Computed values

- wurtzite AlN (P63mc), C on N's site next to Sc on Al's site, charge 0, spin 1/2, about C3v symmetry, nucleus: Al with 4 N at 1.88 to 1.89 Å, 4.24 Å from the atom with the most spin, mean of 6 alike: DD-PBE0 on HSE06 geometries ²⁷Al C_Q 1.40 MHz, ∫(ρ↑ − ρ↓) dV over the atom's Voronoi cell 0.002 electrons